Simulation summary

triclinic C<sub>26</sub>H<sub>22</sub>Br<sub>2</sub>N<sub>2</sub>O<sub>2</sub> in P-1; r²SCAN+rVV10 shifted to the HSE06 gap; refractive index at 589 nm (at 26° from a) 1.74; refractive index at 589 nm (at 22° from c) 2.06; refractive index at 589 nm (at 46° from b) 2.16
C10H8O4 in C2/c; DFT-HSE06; theoretical least direct gap 5.69 eV; theoretical band gap with spin-orbit coupling 5.63 eV
NiTiO3 in P1; r²SCAN+U; energy above hull 16 meV/atom; density 5.07 g/cm³; vs measured: NiTiO3 (hexagonal, R-3): density = 5 g/cm³ (298 K)
triclinic C<sub>13</sub>H<sub>12</sub>BF<sub>2</sub>N<sub>3</sub> in P-1; r²SCAN+rVV10; energy above hull 213 meV/atom; cohesive energy 5.15 eV/atom; density 1.52 g/cm³
CsPuCl4 in P21/c; r²SCAN+U; mean Bader charge (Cs) 0.90 e; mean Bader charge (Pu) 2.08 e; mean Bader charge (Cl) -0.74 e
BaZnGa in P-1; DFT-r2SCAN; electrons per atom (filled shells, Ba 5p) 6.0; band centre from the Fermi level (filled shells, Ba 5p) -14.02 eV; electrons per atom (filled shells, Zn 3d) 10; band centre from the Fermi level (filled shells, Zn 3d) -7.25 eV; electrons per atom (filled shells, Ga 4s) 1.6; band centre from the Fermi level (filled shells, Ga 4s) -5.86 eV
Rb5AgO2S in P4/mmm; r²SCAN+rVV10; electron effective mass 1.20 electron masses
monoclinic Zn<sub>2</sub>InGa<sub>8</sub> in Cm; DFT-r2SCAN; nearest neighbours (Ga–Ga) 2.55 Å; nearest neighbours (Zn–Ga) 2.61 Å; nearest neighbours (In–Ga) 2.77 Å
Mg5NpN5 in C2/m; DFT-HSE06; theoretical band gap 1.18 eV
monoclinic C<sub>16</sub>H<sub>10</sub>O<sub>4</sub> in P2<sub>1</sub>/c; DFT-HSE06; theoretical band gap 2.54 eV
tetragonal Rb<sub>2</sub>TlCd<sub>2</sub>F<sub>7</sub> in I4/mmm; DFT-r2SCAN; electrons per atom (filled shells, Rb 4p) 6.0; band centre from the valence band top (filled shells, Rb 4p) -8.08 eV; electrons per atom (filled shells, Tl 6s) 1.9; band centre from the valence band top (filled shells, Tl 6s) -2.02 eV; electrons per atom (filled shells, Tl 6p) 0.4; band centre from the valence band top (filled shells, Tl 6p) -2.39 eV
tetragonal NbV<sub>2</sub>Sn in P4/mmm; DFT-r2SCAN; interband ε2 (3 eV) 20; interband ε2 (5 eV) 14
trigonal KNpCl<sub>6</sub> in P-31c; r²SCAN+rVV10; electron mass (in the ab plane) 5.8 m_e
trigonal LaYPd<sub>2</sub>As<sub>2</sub> in P-3m1; DFT-r2SCAN; colour CIELAB (L*) 75; colour CIELAB (a*) 0.00; colour CIELAB (b*) 11; colour CIELAB (C*) 11
trigonal YSc<sub>3</sub>Al<sub>8</sub> in P3m1; DFT-r2SCAN; unscreened plasma energy of free electrons 3.91 eV; least unscreened plasma energy over polarisations 3.81 eV; lowest plasmon 14.88 eV; sunlight absorbed by an opaque piece 40 %; daylight through a 10 nm film 18 %; width of hyperbolic range 0.00 eV
tetragonal SrCaGa<sub>2</sub>N<sub>2</sub> in P4mm; DFT-r2SCAN; width of hyperbolic range 0.26 eV; mean interband ε2 from 800 to 2500 nm 9.1